Calculated properties

| Formula | Space group | System | Method | Remark | Result |
|---|---|---|---|---|---|
| B20 NiSi | - | Co incorporated on the Ni sublattice, site fraction 1/16 | DFT-PBEsol | doubtful: the average over energy may be far from the value at the Fermi level itself, and can even change the other way | N(E) within ~0.4 eV of E_F 0.349 states/eV per atom |
| ZrTiTe4 | P2/m, monoclinic | Sb incorporated on the Zr sublattice, site fraction 1/4 | r²SCAN+rVV10 | - | unit-cell parameter a 6.584 Å; b 3.941 Å; unit cell dimension c 6.842 Å; mean dopant–neighbour distance over the 6 closest atoms 2.979 Å; change in cell volume per atom 1.735 % |
| InGa3PSb3 | Amm2, orthorhombic | Bi incorporated on the Sb sublattice (next to 3 Ga and 1 In), site fraction 1/12 | evGW@r²SCAN | - | calculated maximum bandgap in the neighbourhood of the Fermi energy 0.409 eV; calculated E_gap (HOMO-LUMO) 0.409 eV |
| TaNb2Ge6 | C222 | Hf substituting for Ta, 1 in 4 | optPBE-vdW | - | N(E) within ~0.4 eV of E_F 0.339 states/eV per atom |
| (10-10)-oriented Rh2Pd7 surface | P-31m, trigonal | 4.1 Å thick film | DFT-PBEsol | - | N(E) within ~0.2 eV of E_F 2.404 states/eV per atom |
| Fe2Pt5Ni3 | P4/mmm | Cu substituting for Ni (site 1 of 2), 16.7% Cu | r²SCAN+rVV10 | - | N(E) within ~0.4 eV of E_F 0.854 states/eV per atom; spin polarisation near the Fermi level -57.85 %; total spin moment m_s of the cell 20.81 μ_B; max. atomic spin moment m_s 3.296 μ_B |
| TaRuSi | P21/m, monoclinic | - | DFT-PBEsol | - | N(E) within ~0.4 eV of E_F 0.627 states/eV per atom |
| ZrS | P4/nmm, tetragonal | - | DFT-PBEsol | - | formation energy -1.63 eV atom⁻¹ |